| compound | symmetry | method | transverse sound velocity vt of the polycrystalline aggregate [km/s] | Debye temperature from elastic constants [K] |
|---|---|---|---|---|
| monoclinic CoFe₃Ni₅Pt | Pm | MACE-MPA-0 (machine-learned potential) | 3.008 | 439.0 |
| rhombohedral GaLa₃YZn₃ | R3m | r2SCAN | 2.116 | 238.1 |
| Mn4FeRu3Ni4Ga4 | P-43m | PBEsol | 3.074 | 445.0 |
| orthorhombic N₈Nb₃Ta₅ | Amm2 | PET-OMat-S (machine-learned potential) | 3.791 | 568.5 |
| rhombohedral Ca₃Ir₂Rh₆Sr | R3m | PET-OMAD-S (machine-learned potential) | 2.375 | 305.1 |
| monoclinic Fe₂Ge₃Sc₂SiZr₂ | Cm | MACE-MPA-0 (machine-learned potential) | 3.286 | 424.9 |
| orthorhombic Ge₄MoNbSi₈W₄ | Amm2 | SevenNet-0 (machine-learned potential) | 2.502 | 343.9 |
| Cu4ZnCdGe2S2Se6 | Cm | MACE-MPA-0+D3(BJ) (machine-learned potential) | 1.977 | 238.6 |